- a-C:H (36 at.% H, C₉₆H₅₄), reaction C=C + HF → C(F)-CH of one molecule with one C=C bond, at one 1.34 Å bond picked for a low transition state, with the attacked C bonded to 3 C, and the double bond's other C to 1 H and 2 C at angles of 116° and 128° to the bond, before the molecule comes: r2SCAN+rVV10 (remark: the glass is a bond-switching model) atoms-in-molecules (AIM) charge on the C undergoing attack -0.13 e, Bader charge of the double bond's other C 0.02 e